First-principles data

Task: estimate the rev-vdW-DF2 result for N loss from adsorbed HCN to give CH* and N* on β-Mo₂N(001) with Mo/N termination.
Answer: length of the breaking C-N bond in the transition state 1.73 Å, imaginary frequency of the transition state (magnitude, rigid slab) 417 cm⁻¹, net QTAIM charge on the adsorbate in the transition state -1.29 e and change in forward activation energy on including zero-point energy -0.05 eV

Q: What does rev-vdW-DF2 give for the reaction CH2NH2* → CH2* + NH2* on Al-terminated θ-CuAl2(001)?
A: The length of the breaking C-N bond in the transition state is 2.07 Å, the imaginary frequency of the transition state (magnitude, rigid slab) is 414 cm⁻¹, the net QTAIM charge on the adsorbate in the transition state is -1.32 e and the change in forward activation energy on including zero-point energy is -0.15 eV.

Q: What does rev-vdW-DF2 give for CH₃C(N)NC(CH)O* dissociation into CH₃C(N)N* and CHCO* on Cu(111)?
A: The length of the breaking C-N bond in the transition state is 2.31 Å, the imaginary frequency of the transition state (magnitude, rigid slab) is 224 cm⁻¹, the net QTAIM charge on the adsorbate in the transition state is -1.57 e and the change in forward activation energy on including zero-point energy is -0.09 eV.

Task: estimate the rev-vdW-DF2 result for the reaction CH3NH2* → CH3* + NH2* on Si-terminated CoSi2(111).
Answer: length of the breaking C-N bond in the transition state 2.37 Å, imaginary frequency of the transition state (magnitude, rigid slab) 493 cm⁻¹, net QTAIM charge on the adsorbate in the transition state -0.46 e and change in forward activation energy on including zero-point energy -0.22 eV

Task: estimate the rev-vdW-DF2 result for CNH₂* → NH₂* + C* on W(110).
Answer: length of the breaking C-N bond in the transition state 2.07 Å, imaginary frequency of the transition state (magnitude, rigid slab) 445 cm⁻¹, net QTAIM charge on the adsorbate in the transition state -1.27 e and change in forward activation energy on including zero-point energy -0.10 eV

Task: estimate the rev-vdW-DF2 result for the splitting of surface-bound CHNH into surface-bound CH and NH on the nitrogen-terminated (10-11) face of the epsilon phase of TaN.
Answer: length of the breaking C-N bond in the transition state 2.22 Å, imaginary frequency of the transition state (magnitude, rigid slab) 367 cm⁻¹, net QTAIM charge on the adsorbate in the transition state -1.64 e and change in forward activation energy on including zero-point energy -0.11 eV

Q: What does rev-vdW-DF2 give for the reaction CN* → C* + N* on Si-terminated C54-TiSi2(111) (remark: the surface itself rearranges)?
A: The length of the breaking C-N bond in the transition state is 1.78 Å, the imaginary frequency of the transition state (magnitude, rigid slab) is 334 cm⁻¹, the net QTAIM charge on the adsorbate in the transition state is -3.15 e and the change in forward activation energy on including zero-point energy is -0.07 eV.

Task: estimate the rev-vdW-DF2 result for HCN* → CH* + N* on the Si-terminated tetragonal WSi₂(112) surface (remark: the surface itself rearranges).
Answer: length of the breaking C-N bond in the transition state 2.12 Å, imaginary frequency of the transition state (magnitude, rigid slab) 301 cm⁻¹, net QTAIM charge on the adsorbate in the transition state -2.75 e and change in forward activation energy on including zero-point energy -0.07 eV

Task: estimate the rev-vdW-DF2 result for CH₃NCH* dissociation into CH₃N* and CH* on Mo(110).
Answer: length of the breaking C-N bond in the transition state 1.96 Å, imaginary frequency of the transition state (magnitude, rigid slab) 428 cm⁻¹, net QTAIM charge on the adsorbate in the transition state -1.32 e and change in forward activation energy on including zero-point energy -0.07 eV

Q: What does rev-vdW-DF2 give for the reaction CHNH2* → NH2* + CH* on Si-terminated PtSi(011) (axes b < a < c)?
A: The length of the breaking C-N bond in the transition state is 2.24 Å, the imaginary frequency of the transition state (magnitude, rigid slab) is 326 cm⁻¹, the net QTAIM charge on the adsorbate in the transition state is -1.27 e and the change in forward activation energy on including zero-point energy is -0.09 eV.